Calculated properties

With r2SCAN+rVV10, we obtain for the band of the antisymmetric C-H stretch of CH3 bonded to N (the lower in wavenumber of 2 such; 5 modes per cell) at the reacting site after the step Zr-O-H* + Hf(NMe2)4 → Zr-O-Hf(NMe2)3* + HNMe2 (earlier: ZrCl4 binds at O-H and loses Cl as HCl, then H2O replaces the grafted group's Cl with OH, releasing HCl (three times)) on α-cristobalite SiO2(101) with 4.9 single silanols per nm² (1.6 nm² cell) (remark: not checked against measurements; the product may have lower forms) an infrared intensity I⊥ (per cell, field perpendicular to the surface plane) of 64 km/mol.